DFT results

Within HSE06 hybrid DFT, Ir_Al in GaAlSb2 (P-4m2, tetragonal) (an ordered alloy) is found to have a nearest-neighbor Ir-Sb distance (charge state +1) of 2.55 angstrom, an Ir dopant offset from the lattice site at q = +1 of 0.04 angstrom, a nearest-neighbor Ir-Sb distance (charge state 0) of 2.54 angstrom, an Ir dopant offset from the lattice site at q = 0 of 0.24 angstrom, a nearest-neighbor Ir-Sb distance (charge state -1) of 2.53 angstrom and an Ir dopant offset from the lattice site at q = -1 of 0.19 angstrom.